Calculated properties

| formula | symmetry | case | functional | remark | result |
|---|---|---|---|---|---|
| a free-standing (001) film of 4 cation layers cut from monoclinic (P21/c) Hf0.5Zr0.5O2 | - | Hf and Zr in alternate planes, with 2 H2O taken up on each face per 27 Å² cell | r²SCAN on r²SCAN+rVV10 geometries | the same calculation in r2SCAN+rVV10 missed its lab check | specific surface energy (mean of both faces, relative to the crystal and free H2O at 0 K) -0.09 J/m²; integral adsorption energy per H2O, starting from the uncovered film (negative for exothermic uptake) -1.439 eV |
| CF3C(O)2CHC(CF3)O adsorbed on the Ru(0001) surface | - | - | r²SCAN+rVV10//rev-vdW-DF2 | the same calculation in rev-vdW-DF2 missed its lab check | ΔE_form (ref. H2O(g), CH4(g), HF(g), H2(g)) 8.49 eV |
| surface step MoO2Cl2* + SiCl3* → MoO2Cl* + SiCl4* on the silicon-terminated (112) face of tetragonal MoSi2 | - | - | harmonic transition-state theory on r²SCAN+rVV10//rev-vdW-DF2 | the same calculation in rev-vdW-DF2 missed its lab check on barriers; further bonds break past the saddle | log10 k_fwd (s⁻¹ per site, unit coverages) at 200 °C -3.9; log10 k_fwd (s⁻¹ per site, unit coverages) at 300 °C -1.1; log10 k_fwd (s⁻¹ per site, unit coverages) at 400 °C 0.9 |
| a free-standing (210) film of 16 cation layers cut from rock salt (Fm-3m) MgO | - | 2×1 cell, with 2 H2O taken up on each face per 39 Å² cell | r²SCAN+rVV10 | not checked against measurements; sensitive to the arrangement of H | absolute value of the vacuum-level discontinuity across the film 0.01 eV; ionisation energy minus that of the adsorbate-free film (taken from the bulk valence band edge, mean of both sides) -0.52 eV |
| a-Al2O3 with OH coverage of 7.2 nm⁻² | - | C atom (bonded to 2 O and C) of intact adsorbed acetic acid, coverage 0.90 × 10¹⁴ cm⁻² | r²SCAN ΔSCF on r²SCAN+rVV10 geometries | one small patch, and a learned potential made the glass; the surface is metastable, as it has a lower form; less sure, as electrons probably drifted into a level that the hole pulls down | C 1s core-level binding energy (CLBE, from the surface's pre-adsorption vacuum level, aligned to one measured peak) 295.17 eV |
| SiF_ads → F_ads + Si_ads on the (110) surface of molybdenum | - | - | harmonic transition-state theory on r²SCAN+rVV10//rev-vdW-DF2 | the same calculation in rev-vdW-DF2 missed its lab check on barriers | log10(kf/s⁻¹) at 200 °C 0.1; log10(kf/s⁻¹) at 300 °C 2.3; log10(kf/s⁻¹) at 400 °C 3.8; log10 of the backward rate constant in site⁻¹ s⁻¹ at 300 °C and unit coverages 3.8 |
| F in an interstitial site of the (112) symmetric tilt grain boundary about [1-10] in θ-CuAl2 | - | optimal segregation site, A = 0.83 nm² per solute atom | r2SCAN | - | nearest Al neighbor distance of the F solute 1.78 angstrom; site volume of the F solute from Voronoi tessellation 13.7 Å3 |
| oxidation of the Ge–Si bond in the SiGe cluster model GeH(SiH3)F-SiH3 by H2O2 in aqueous solution | - | stepwise oxidative pathway, 1 M etchant, 3 added explicit waters | LC-ωPBE-D3(BJ)/SMD//B3LYP-D4 | this method missed its lab check; the change with temperature is unreliable; ωB97M-V's barriers for Ge and SiGe are far above those from measured etch rates | log10 k (Eyring, per bond, k in s⁻¹, 80 °C, 1 M etchant) -7.5 |
| Rh6/Cu(111) | - | best structure from the search, no reaction with the substrate | PBEsol | the same calculation in r2SCAN+rVV10 missed its lab check; the program warned about an electronic state | detachment energy of one atom to an isolated adatom 1.93 eV |
| diamond cubic silicon | Fd-3m | C–Ga defect pair (C_Si–Ga_Si), charge state -1, C_3v symmetry | RPBE at r²SCAN's lattice | - | average C–Si bond length (3 bonds of the defect C, 64-site supercell, single k-point) 1.979 angstrom |
| S replacing Ni at the Σ11 (113)[1-10] STGB in fluorite-structure NiSi2 | - | 1 solute atom per 0.72 nm² | r2SCAN | not checked against measurements | free-surface minus interface segregation energy per solute atom (Rice-Wang, negative = embrittling), with the most stable site on either fracture surface -2.10 eV; ΔW_sep (solute at its lowest-energy fracture-surface site) -0.47 J/m²; E(solute at its most stable site on either fracture surface) − E(solute substituted in bulk NiSi2) -4.09 eV |
| gas-phase reaction Si(CH3)3(NHSi(CH3)3) + C6H5OH → Si(CH3)3(OC6H5) + Si(CH3)3(NH2) | - | second reactant: a molecular model of a phenolic hydroxyl; surface modeled: an oxidised carbon mask, or a resist | ωB97M-V//ωB97X-D3(BJ) | - | Eckart tunneling correction factor for the highest transition state at 100 °C 1; Eckart tunneling correction factor for the highest transition state at 200 °C 1; Eckart tunneling correction factor for the highest transition state at 300 °C 1; Eckart tunneling correction factor for the highest transition state at 400 °C 1 |
| amorphous phase of In-Ga-Zn-O with 5:1:6 cation stoichiometry | - | O atom (neighbours Zn at 2.00 Å (which has 3 O), In at 2.09 Å (5 O), Zn at 2.17 Å (5 O), Zn at 2.19 Å (4 O); 2.9 Å from the defect) at an O vacancy (charge 0; the missing O was bonded to 2 In and 2 Zn; nearest metals In at 1.6 Å, Zn at 1.8 Å, Zn at 2.1 Å, In at 2.3 Å and Ga at 3.7 Å), spectrum broadened by 1 eV, photon energies calibrated using the experimental ZnO peak | LAK with a full core hole on r²SCAN geometries | not checked against measurements; a learned potential made the glass | cross section at the 1st of 5 maxima in the O K-edge NEXAFS spectrum 0.72 Mb; oxygen K-edge photoabsorption cross section at peak 2 of 5 0.90 Mb; absolute height of the 3rd of 5 oxygen K-edge absorption peaks 0.60 Mb; σ_peak (O K-edge, peak 4 of 5) 0.35 Mb; σ_peak (O K-edge, peak 5 of 5) 0.42 Mb |
| CHCCHCO adsorbed on the Co(0001) surface | - | - | r²SCAN+rVV10//rev-vdW-DF2 | the same calculation in rev-vdW-DF2 missed its lab check | adsorption energy, with more negative values meaning stronger binding -4.01 eV; E_f [CH4(g)/H2O(g)/H2(g) reference] 5.48 eV |
| the aqueous equilibrium [Mo(OH)4(H2O)2] ⇌ [Mo(OH)5(H2O)]⁻ + H⁺ | - | - | ωB97M-V/C-PCM//B3LYP-D4 with no outer waters and a literature proton hydration energy | the same calculation in ωB97M-V/SMD missed its lab check | acidity constant pK_a at 25 °C 8.6 |
| gaseous GeCl2I2 | - | name: dichlorodiiodogermane | r²SCAN-D4//ωB97X-D3(BJ) | not checked against measurements | adiabatic IP 9.40 eV; adiabatic electron affinity (EA_a) 2.63 eV |
| amorphous In-Ga-Zn oxide (In:Ga:Zn = 3:2:1) | - | O atom (bonded to 3 In and 1 Zn; 2.73 Å from the defect) at interstitial H (charge -1; as H on metal; nearest metals Zn at 1.8 Å, In at 1.9 Å, Ga at 2.9 Å, Zn at 3.1 Å and In at 3.1 Å) | r2SCAN | such values missed their lab check; a learned potential made the glass; usually not the lowest form at this charge | ¹⁷O quadrupolar coupling constant C_Q 3.52 MHz; η (EFG) 0.12 |
| glassy Y2O3 | - | reaction Y-O + HF → Y-F + H-O of one molecule with one Y-O bond, attack at the Y of one YO6 unit, on a typical 2.25 Å bond whose leaving O is shared by 4 Y at 97°, 100° and 149° to it | r²SCAN on r²SCAN+rVV10 geometries | the same calculation in r2SCAN+rVV10 missed its lab check on reaction energies; a learned potential made the glass; other bonds change too; the search is unsure in glasses with a metal; the molecule falls apart with no barrier; the attacked bond doesn't fully break | E(product) − E(empty glass) − E(free molecule) -0.65 eV |
| tetragonal (P42/nmc) ZrO2 with Y on 12.5% of the cation sites and compensating vacancies on 3.12% of the O sites, with the dopants clustered on neighbouring sites | - | stress-free, Zr28Y4O62 cell | PBEsol | not checked against measurements | computed bandgap (counting any defect levels) 3.66 eV |
| gas-phase reaction BMe3(PH3) → BMe3 + PH3 | - | - | ωB97M-V//PBE0-D3(BJ) | this method missed its lab check | BDE at 298 K 3.9 kJ mol⁻¹; ΔG_rxn at 298 K and 1 bar -46 kJ mol⁻¹; ΔG_rxn at 500 K and 1 bar -77 kJ mol⁻¹; ΔG_rxn at 700 K and 1 bar -107 kJ mol⁻¹ |
| interstitial hydrogen in amorphous indium gallium oxide (In:Ga = 2:1) | - | EF − E_CBM = 0, Δμ = 0 with respect to ½H2 | r2SCAN | a learned potential made the glass; the activation energy is too high, to judge by measurements | standard deviation across samples of the minimum formation energy plus long-range diffusion barrier, charge +1 0.07 eV |
| gaseous TiH2 | - | - | PBE0-D3(BJ) | - | d_Ti-H (central atom-ligand bond) 1.756 angstrom; q_IAO of the central Ti 0.82 e; Bader charge of the central Ti atom 1.18 e |
| glassy HfO2 | - | reaction Hf-O + NH3 → Hf-NH2 + H-O of one molecule with one Hf-O bond, at one 1.92 Å bond picked for a low transition state and for a low product, with the attacked Hf bonded to 7 O, and the leaving O to 2 Hf at an angle of 113° to the bond, in the product | r²SCAN+rVV10 | a learned potential made the glass; other bonds change too; the attacked bond doesn't fully break | Hf–O distance for the scissile bond (attacked to departing atom) 2.09 angstrom; internuclear distance r between the attacked hafnium and the nitrogen of the attacking molecule 2.23 angstrom; separation between the incoming molecule's N and the transferred H 2.48 angstrom; separation between the departing oxygen and the hydrogen being transferred 0.97 angstrom |
| splitting of a free LaCl2 molecule into neutral LaCl and Cl fragments | - | - | B2GP-PLYP-D3(BJ)//ωB97X-D3(BJ) | not checked against measurements; a ground state's spin is unsure | 0 K bond dissociation energy 5.24 eV |